First-principles data

r²SCAN gives Mn2Pt3Zn [P4/mmm] a maximum spin moment within an atomic sphere of 4.02 Bohr magnetons.

r2SCAN+rVV10 predicts that MnAgP<sub>2</sub>S<sub>6</sub> [C2] has a maximum spin moment within an atomic sphere of 3.85 Bohr magnetons.

r²SCAN gives Pb<sub>2</sub>AlTi<sub>5</sub> [I4/mcm] a maximum spin moment within an atomic sphere of 0.66 Bohr magnetons and an energy difference E<sub>non</sub>-AM − E<sub>AM</sub> between the most stable non-altermagnetic and altermagnetic orders of -10 meV per magnetic atom.

r²SCAN predicts that GaIr<sub>3</sub>V<sub>2</sub> [P4/mmm] has a maximum spin moment within an atomic sphere of 0.72 Bohr magnetons.

r²SCAN gives CrFe<sub>2</sub>Se<sub>4</sub> [P-1] a maximum spin moment within an atomic sphere of 3.42 Bohr magnetons.

r²SCAN predicts that Fe3Al2Si [P-3m1] has a maximum spin moment within an atomic sphere of 1.12 Bohr magnetons.

r²SCAN predicts that RbPd2F5 [Imma] has a maximum spin moment within an atomic sphere of 1.36 Bohr magnetons, a mean spin-splitting energy over the uppermost 1 eV of the occupied bands of 0.049 eV, an average spin splitting within 1 eV above the conduction band minimum of 0.084 eV and an energy difference E<sub>non</sub>-AM − E<sub>AM</sub> between the most stable non-altermagnetic and altermagnetic orders of 1.6 meV per magnetic atom.

r²SCAN gives Fe<sub>3</sub>U<sub>2</sub>Si<sub>5</sub> [Ibam] a maximum spin moment within an atomic sphere of 2.10 Bohr magnetons and an energy difference E<sub>non</sub>-AM − E<sub>AM</sub> between the most stable non-altermagnetic and altermagnetic orders of -39 meV per magnetic atom.

r²SCAN gives KFeNp2S4 [Cmcm] a maximum spin moment within an atomic sphere of 3.59 Bohr magnetons.

r²SCAN predicts that Ni<sub>2</sub>TlSe<sub>2</sub> [I4/mmm] has a maximum spin moment within an atomic sphere of 0.78 Bohr magnetons.

r²SCAN gives LaMn2Al2C [P4/mmm] a maximum spin moment within an atomic sphere of 2.76 Bohr magnetons and an energy difference E<sub>non</sub>-AM − E<sub>AM</sub> between the most stable non-altermagnetic and altermagnetic orders of -152 meV per magnetic atom.

r2SCAN+U gives Tl4PuO5 [I4/m] a maximum spin moment within an atomic sphere of 2.10 Bohr magnetons.